First-principles data

Compound & Symmetry & Case & Functional & Remark & Result \\
\hline
Hf$_{2}$TiSe$_{6}$ & #162 & nanosheet, thickness of 2 layers & optB86b-vdW & - & ionization potential (IP) 5.48 eV \\
CaAgGe$_{2}$ & - & (010)-oriented film, around 8 Å in thickness, indices relative to the ordered structure's axes, outermost Ag exchanged for Au & r²SCAN & - & calculated band-gap energy 0.00 eV \\
TaNi$_{2}$Al$_{3}$ & #123 & neutral aluminum self-interstitial, 24-site supercell & r2SCAN+rVV10 & doubtful: a label or description may not fit the structure that was computed & near-Fermi-level density of states (DOS, window half-width ≈ 0.4 eV) 0.296 states/eV per atom \\
Ir4Cu & I4/m & Ag substituting for Ir, 25% Ag & HSEsol & - & near-Fermi-level density of states (DOS, window half-width ≈ 0.4 eV) 0.666 states/eV per atom \\
YWO$_{4}$ & #15 & neutral vacant oxygen site (3-fold site), 24-site supercell & BLYP & doubtful: the average over energy may be far from the value at the Fermi level itself, and can even change the other way & near-Fermi-level density of states (DOS, window half-width ≈ 0.4 eV) 0.270 states/eV per atom \\
TbNi2P2 & I4/mmm & (100) surface, 3.8 Å film & HSE06 & - & near-Fermi-level density of states (DOS, window half-width ≈ 0.2 eV) 0.386 states/eV per atom; spin polarization around the Fermi energy 52.07 %; largest single-site spin moment (m$_{max}$) 6.096 μB \\
La$_{4}$Pt$_{3}$Au & #25 & neutral vacant lanthanum site (next to 7 Pt), 32-site supercell & HSEsol & - & near-Fermi-level density of states (DOS, window half-width ≈ 0.4 eV) 0.626 states/eV per atom \\
La4PtNiPd2 & Pmm2 & - & HISS & - & calculated band-gap energy 0.00 eV \\